Simulation summary

We ran ωB97M-V//ωB97X-D3(BJ) (ωB97X-V for some structures) on the homogeneous gas-phase silylation step MoI4 + SiHCl3 → Mo(SiCl3)I3 + HI (remark: not checked against measurements) and found that its activation enthalpy at 298 K (from separated reactants, triplet path) is 132.2 kJ/mol.

We ran PBE0-D3(BJ)//ωB97X-D3(BJ) on the gas-phase oxidative addition WCp2 + HF → WHCp2F (remark: the same calculation in ωB97M-V missed its lab check on activation energies; strong spin-orbit coupling is left out) and found that its activation enthalpy at 298 K (from separated reactants, triplet path) is 59.7 kJ/mol.

We ran ωB97M-V//ωB97X-D3(BJ) on the gas-phase oxidative addition Ru(chd)(CO)2 + HF → RuH(chd)F(CO)2 (chd: 1,3-cyclohexadiene) (remark: this method missed its lab check on activation energies) and found that its activation enthalpy at 298 K (from separated reactants, singlet path) is 76.6 kJ/mol.

We ran PW6B95-D3(BJ)//ωB97X-D3(BJ) on the abstraction reaction AlCl3 + GeH3 → AlCl2 + GeH3Cl in the gas phase (remark: the same calculation in ωB97M-V missed its lab check on activation energies; the saddle lies below the separated products) and found that its activation enthalpy at 298 K (from separated reactants, doublet path) is 57.6 kJ/mol.